MnIr7 [#225]
functional: r²SCAN
net magnetization: 0.00 T
unsigned degree of spin polarisation at E_F: 0.00 %

Li11Mn12(BO3)12 [P1]
functional: r2SCAN+U
remark: the magnetic order is undecided
net magnetization: 0.15 T
ferromagnetic stabilization energy relative to the lowest competing magnetic order: -9 meV per magnetic atom